Computed values

1. Mg2CdZnO4 (P4mm), -3% equibiaxial strain in (001): r2SCAN meta-GGA volume 10.6 Å³ per atom
2. Ti2Pb (Cmcm): HISS density of states within about 0.4 eV of the Fermi level 0.494 states/eV per atom
3. EuGe2-type barium disilicide: r2SCAN+D3(BJ) density of states within about 0.2 eV of the Fermi level 0.304 states/eV per atom, mean Fermi velocity 5.904 10⁵ m/s
4. Al3InSe4 (Pm-3m): MACE-MPA-0 (machine-learned potential) transverse speed of sound in a polycrystal 2.155 km/s, elastic Debye temperature 256.1 K
5. CdZn2Te3 (P3m1): PET-OMat-S (machine-learned potential) lowest optical phonon at the zone centre (negative if imaginary) 30.86 cm⁻¹
6. BaScB2O6 (R-3): SevenNet-0 (machine-learned potential) volume 13.6 Å³ per atom
7. W2Rh3Zn (P4/mmm): DFT (PBEsol) formation energy -0.29 eV per atom
8. CdHgZn2Se4 (P3m1), 4 GPa: HSE06 hybrid DFT change in volume -6.214 %
9. Cr3Ge (Pm-3n), -1.5% equibiaxial strain in (111): CHGNet 0.3.0 (machine-learned potential) (remark: without LO-TO splitting) highest zone-center phonon frequency 201 cm⁻¹
10. Ag4AuSn (C2), uniaxial [001] strain of -3.6%, laterally clamped: PET-MAD-S 1.6 (machine-learned potential) (remark: without LO-TO splitting) highest zone-center phonon frequency 176 cm⁻¹
11. Ga5P2As2Sb (Imm2): DFT-LDA mean electron effective mass 0.05 electron masses
12. La2Zr2O5Se2 (I4/mmm), 6 GPa: r2SCANh+SOC computed smallest direct gap 2.541 eV
13. YAgOS (R-3m): HSE06 hybrid DFT (remark: without LO-TO splitting) highest zone-center phonon frequency 498 cm⁻¹
14. lithium hexafluorotantalate (Fm-3m): r2SCAN meta-GGA lowest optical phonon at the zone centre (negative if imaginary) -32.97 cm⁻¹
15. Hf3TiCN3 (P3m1): r2SCAN meta-GGA density 11.66 g/cm³, mean distance to the nearest neighbour 2.227 Å, lattice constant a 3.121 Å, lattice constant c 10.77 Å, mean distance from the Ti site to its 6 nearest neighbours 2.198 Å
16. RbCsMgBrCl3 (I4mm), +3% equibiaxial strain in (001): HSE06 hybrid DFT lowest optical phonon at the zone centre (negative if imaginary) 43.36 cm⁻¹